Crystal  Space group  System  Functional  Surface energy [J/m2]
Er-Au-Pb compound ErAuPb  F4̄3m, No. 216  (111) surface plane  r²SCAN  1.18
Zr-Cu-Sn compound ZrCuSn₂  P4/nmm, No. 129  (102) surface plane  r²SCAN  1.19
manganese gallium germanide (Mn₂Ga₂Ge)  C2/m, No. 12  (111̄) surface plane  r²SCAN  0.99
zirconium titanium nitride (Zr₂TiN)  Immm, No. 71  (001) surface plane  r²SCAN  1.87
silver cadmium gallium telluride (AgCdGaTe₃)  Cm, No. 8  (010) surface plane  r2SCAN+rVV10  0.35
Sr-Hg compound SrHg₂  P6/mmm, No. 191  (101̄2) surface plane  r2SCAN+rVV10  0.75
Mg-Cu-In compound Mg₆Cu₂In  Immm, No. 71  (011) surface plane  r²SCAN  0.85
La-Pd-Zn compound La₃Pd₄Zn₄  Immm, No. 71  (011) surface plane  GGA-PBEsol  1.07